formula	case	method	remark	result
glassy 56Ta2O5–30Nb2O5–14Bi2O3 (mol%)	-	r²SCAN+rVV10	a learned potential made the glass; this method failed its lab check; its conductivities tend to be low	κ at 300 K in the Allen-Feldman model 0.631 W/m-K; α(300 K) 0.295 mm²/s
amorphous Sn50Si30Ge20 oxide	-	r²SCAN+rVV10	a learned potential made the glass; this method failed its lab check; its conductivities tend to be low	Allen–Feldman thermal conductivity κ_AF at T = 600 K 0.697 W/m-K
melt-quenched amorphous Ni61Si23Mg16	-	DFT (r2SCAN)	a learned potential made the glass	mass density (ρ) 6.39 g/cm³
glassy 86ZrO2–14HfO2 (mol%)	-	r²SCAN+rVV10	a learned potential made the glass	c_v (harmonic, 100 K) 0.161 J/(g K); c_v (harmonic, 150 K) 0.254 J/(g K); c_v (harmonic, 200 K) 0.327 J/(g K); c_v (harmonic, 250 K) 0.381 J/(g K); c_v (harmonic, 300 K) 0.419 J/(g K); c_v (harmonic, 400 K) 0.468 J/(g K)
glassy 68.4SiO2–13.2Na2O–10.5P2O5–7.9B2O3 (mol%)	-	r²SCAN+rVV10	a learned potential made the glass	optical relative permittivity ε_opt 2.19; relative permittivity ε_r (static) 4.94
glassy 61.1SiO2–19.7Ta2O5–7.6Al2O3–11.5TiO2 (mol%)	-	hybrid DFT (HSE06)	a learned potential made the glass	theoretical band gap E_g including band-tail states 4.786 eV
amorphous Ge22As19Se31Te28	-	r²SCAN+rVV10	a learned potential made the glass; this method failed its lab check; its conductivities tend to be low	Allen–Feldman thermal conductivity κ_AF at T = 100 K 0.124 W/m-K; Allen–Feldman thermal conductivity κ_AF at T = 150 K 0.130 W/m-K; Allen–Feldman thermal conductivity κ_AF at T = 200 K 0.132 W/m-K; Allen–Feldman thermal conductivity κ_AF at T = 250 K 0.133 W/m-K; Allen–Feldman thermal conductivity κ_AF at T = 400 K 0.135 W/m-K; Allen–Feldman thermal conductivity κ_AF at T = 500 K 0.135 W/m-K
amorphous Zr53Si47 oxide	-	r²SCAN+rVV10	a learned potential made the glass; this method failed its lab check; its conductivities tend to be low	Allen–Feldman thermal conductivity κ_AF at T = 100 K 0.397 W/m-K; Allen–Feldman thermal conductivity κ_AF at T = 150 K 0.540 W/m-K; Allen–Feldman thermal conductivity κ_AF at T = 200 K 0.640 W/m-K; Allen–Feldman thermal conductivity κ_AF at T = 250 K 0.711 W/m-K; Allen–Feldman thermal conductivity κ_AF at T = 400 K 0.835 W/m-K; Allen–Feldman thermal conductivity κ_AF at T = 500 K 0.878 W/m-K
glassy Hf0.59Al0.41O0.788N0.671	-	r²SCAN+rVV10	a learned potential made the glass; this method failed its lab check; its conductivities tend to be low	Allen–Feldman thermal conductivity κ_AF at T = 100 K 0.333 W/m-K; Allen–Feldman thermal conductivity κ_AF at T = 150 K 0.476 W/m-K; Allen–Feldman thermal conductivity κ_AF at T = 200 K 0.596 W/m-K; Allen–Feldman thermal conductivity κ_AF at T = 250 K 0.689 W/m-K; Allen–Feldman thermal conductivity κ_AF at T = 400 K 0.851 W/m-K; Allen–Feldman thermal conductivity κ_AF at T = 500 K 0.904 W/m-K
glassy Si0.65Al0.3Y0.05O0.644N0.787	-	r²SCAN with HSE06's shift	a learned potential made the glass	theoretical optical band gap (Tauc) 4.806 eV; refractive index at a wavelength of 633 nm 1.852
glassy B48N39C8H5 (3.013 g/cm3)	-	r²SCAN+rVV10	a learned potential made the glass; the glass is under strong stress; this method failed its lab check; its conductivities tend to be low	κ at 300 K in the Allen-Feldman model 2.11 W/m-K; α(300 K) 0.880 mm²/s
amorphous Zr54Hf46 oxide	-	r²SCAN+rVV10	a learned potential made the glass; this method failed its lab check; its conductivities tend to be low	Allen–Feldman thermal conductivity κ_AF at T = 100 K 0.415 W/m-K; Allen–Feldman thermal conductivity κ_AF at T = 150 K 0.590 W/m-K; Allen–Feldman thermal conductivity κ_AF at T = 200 K 0.720 W/m-K; Allen–Feldman thermal conductivity κ_AF at T = 250 K 0.813 W/m-K; Allen–Feldman thermal conductivity κ_AF at T = 400 K 0.961 W/m-K; Allen–Feldman thermal conductivity κ_AF at T = 500 K 1.01 W/m-K
glassy 71.8HfO2–28.2La2O3 (mol%)	-	r²SCAN+rVV10	a learned potential made the glass	c_v (harmonic, 500 K) 0.334 J/(g K); c_v (harmonic, 600 K) 0.343 J/(g K)
glassy 73.4SiO2–13.9Li2O–12.7B2O3 (mol%)	-	r²SCAN with HSE06's shift	a learned potential made the glass	theoretical optical band gap (Tauc) 7.236 eV; refractive index at a wavelength of 633 nm 1.491
glassy Si33.33O66.67	N_{i}	hybrid DFT (HSE06)	this method failed its lab check; a learned potential made the glass; HSE06 spreads holes too much in silica	standard deviation of the (+1/0) charge transition level above the VBM across sites 0.09 eV; standard deviation of the (0/-1) charge transition level above the VBM across sites 0.52 eV; standard deviation of the (-1/-2) charge transition level above the VBM across sites 0.19 eV
glassy Si0.82Al0.18O1.319N0.394	-	r²SCAN+rVV10	a learned potential made the glass; this method failed its lab check; its conductivities tend to be low	Allen–Feldman thermal conductivity κ_AF at T = 100 K 0.450 W/m-K; Allen–Feldman thermal conductivity κ_AF at T = 150 K 0.661 W/m-K; Allen–Feldman thermal conductivity κ_AF at T = 200 K 0.813 W/m-K; Allen–Feldman thermal conductivity κ_AF at T = 250 K 0.925 W/m-K; Allen–Feldman thermal conductivity κ_AF at T = 400 K 1.12 W/m-K; Allen–Feldman thermal conductivity κ_AF at T = 500 K 1.20 W/m-K
glassy 53.8In2O3–46.2HfO2 (mol%)	-	r²SCAN+rVV10	a learned potential made the glass; this method failed its lab check; its conductivities tend to be low	Allen–Feldman thermal conductivity κ_AF at T = 600 K 0.909 W/m-K
glassy Si0.6Al0.4O1.075N0.483	-	r²SCAN+rVV10	a learned potential made the glass	c_v (harmonic, 100 K) 0.216 J/(g K); c_v (harmonic, 150 K) 0.377 J/(g K); c_v (harmonic, 200 K) 0.519 J/(g K); c_v (harmonic, 250 K) 0.639 J/(g K); c_v (harmonic, 300 K) 0.739 J/(g K); c_v (harmonic, 400 K) 0.886 J/(g K)
glassy Ge31Sb7Se62	-	r²SCAN+rVV10	a learned potential made the glass	site-averaged Ge Born charge 2.30 e; site-averaged Sb Born charge 2.69 e; site-averaged Se Born charge -1.46 e
amorphous Ge33As9Te58	-	r²SCAN+rVV10	a learned potential made the glass	c_v (harmonic, 500 K) 0.235 J/(g K); c_v (harmonic, 600 K) 0.236 J/(g K)
glassy Al25Si12.5O62.5	Cu_{i}, mean across sites	DFT (r2SCAN)	the same calculation in HSE06 failed its lab check; a learned potential made the glass	(2+/+) CTL above the VBM 0.54 eV; (+/0) CTL above the VBM 3.72 eV; acceptor ionization energy (0/-) 2.79 eV; (+/-) CTL above the VBM 3.25 eV
glassy Ge26Te50Se24	-	r²SCAN+rVV10	a learned potential made the glass; this method failed its lab check; its conductivities tend to be low	Allen–Feldman thermal conductivity κ_AF at T = 100 K 0.117 W/m-K; Allen–Feldman thermal conductivity κ_AF at T = 150 K 0.122 W/m-K; Allen–Feldman thermal conductivity κ_AF at T = 200 K 0.124 W/m-K; Allen–Feldman thermal conductivity κ_AF at T = 250 K 0.125 W/m-K; Allen–Feldman thermal conductivity κ_AF at T = 400 K 0.126 W/m-K; Allen–Feldman thermal conductivity κ_AF at T = 500 K 0.126 W/m-K
glassy 50.5La2O3–29.7Al2O3–19.8ZrO2 (mol%)	-	r²SCAN+rVV10	a learned potential made the glass	site-averaged Al Born charge 2.66 e; site-averaged La Born charge 4.03 e; site-averaged O Born charge -2.35 e; site-averaged Zr Born charge 4.73 e
glassy 57.1SnO2–19In2O3–23.8WO3 (mol%)	-	r²SCAN with HSE06's shift	a learned potential made the glass	theoretical optical band gap (Tauc) 3.291 eV; refractive index at a wavelength of 633 nm 2.071
glassy 44.3Ta2O5–47.3PbO–8.4Al2O3 (mol%)	-	r²SCAN+rVV10	a learned potential made the glass	Cahill-Pohl minimum thermal conductivity at 300 K 0.60 W/m-K; high-temperature amorphous limit of thermal conductivity (Cahill–Pohl) 0.63 W/m-K; v_L 3.34 km/s; transverse speed of sound 1.81 km/s
amorphous Ta85Al15 oxide	-	r²SCAN+rVV10	a learned potential made the glass	mass density (ρ) 7.030 g/cm³; Young's modulus 87.766 GPa; mean cation coordination number 5.378; mean bond length ⟨d⟩ 1.933 Å; formation energy -3.039 eV/atom
melt-quenched amorphous Fe69Co18Y13	-	DFT (r2SCAN)	a learned potential made the glass	c_v (harmonic, 500 K) 0.400 J/(g K); c_v (harmonic, 600 K) 0.403 J/(g K)
amorphous Sb24Te39Se37	-	r²SCAN+rVV10	a learned potential made the glass; this method failed its lab check; its conductivities tend to be low	κ at 300 K in the Allen-Feldman model 0.154 W/m-K; α(300 K) 0.126 mm²/s
glassy 32.9In2O3–37.8ZnO–22.4ZrO2–7Ga2O3 (mol%)	-	r²SCAN+rVV10	a learned potential made the glass	mass density (ρ) 6.18 g/cm³
glassy Si66N34 (2.551 g/cm3)	-	r²SCAN+rVV10	a learned potential made the glass; this method failed its lab check; its conductivities tend to be low	κ at 300 K in the Allen-Feldman model 0.899 W/m-K; α(300 K) 0.493 mm²/s
glassy As49Ga9Se31.9Te10.1	-	r²SCAN+D3	a learned potential made the glass	theoretical E_g (without band tails) 1.283 eV
amorphous Ge18Se70Te12	-	r²SCAN+rVV10	a learned potential made the glass	optical relative permittivity ε_opt 7.78; relative permittivity ε_r (static) 11.2